Simulation summary

crystal & space group & case & functional & remark & result \\
\hline
inward diffusion of N at the stepped Rh(211) surface & - & the most weakly bound atom of an adsorbed layer of 5.6 N atoms/nm² (4 per cell), with the others left on the surface, from its most stable site up to 2.15 Å deep to that 2.15 to 4.3 Å deep & RPBE on rescaled rev-vdW-DF2 geometries & not checked against measurements; not the effective barrier, as the route passes a lower minimum that would trap the atom & energy of the saddle point relative to the starting site, without zero-point energy 1.86 eV \\
2H-molybdenum ditelluride & P6$_{3}$/mmc, hexagonal & Ga on the Mo site ($\mathrm{Ga_{Mo}}$), under the most favourable growth conditions for the dopant, Δμ_Ga = -0.88 eV and Δμ_Mo = -0.82 eV relative to the elemental phases & r²SCAN+rVV10 with HSE06 band edges & not converged with the cell's size; not checked against measurements & formation energy at the VBM for charge state +1 2.44 eV \\
amorphous InGaO_x (In/Ga = 1/5) & - & In atom (bonded to 6 O; 3.57 Å from the defect) at interstitial H (charge -1; as H on metal; nearest metals Ga at 1.5 Å, Ga at 2.7 Å, Ga at 2.8 Å, Ga at 2.9 Å and Ga at 3.1 Å) & HSE06 on r²SCAN geometries & such values missed their lab check, which had only other elements; a learned potential made the glass; usually not the lowest form at this charge & ¹¹⁵In C_Q 290 MHz \\
glassy InGaZnO$_{4}$ & - & O atom (bonded to 1 In, 1 Ga and 2 Zn; to 1 In, 1 Ga and 1 Zn without the defect; 3.24 Å from the defect) at an O vacancy with one H 2.1 Å away (charge -1; as H on metal; the missing O was bonded to 1 Ga and 2 Zn; the metals nearest to the vacant site are Zn at 1.4 Å, Ga at 1.6 Å, Zn at 2.8 Å, Zn at 3.4 Å and Zn at 3.6 Å) & LAK on r²SCAN geometries & such values missed their lab check; a learned potential made the glass; metals trap two of the electrons, and in HSE06 such forms are almost never as stable as charge +1 & ¹⁷O quadrupole coupling C_Q (eQV_zz/h) -2.36 MHz \\